Crystal & Symmetry & System & Functional & Minimum S-Cu distance [Å] & Distance of the sulfur atom from its nominal lattice position [Å] \\
\hline
Cu & Fm-3m & Ti-S pair (Ti on Cu's site and S on Cu's site), 108-site supercell, 4.54 Å apart, on lattice sites 4.37 Å apart, sharing 2 host neighbours & r2SCAN & 2.46 & 0.14 \\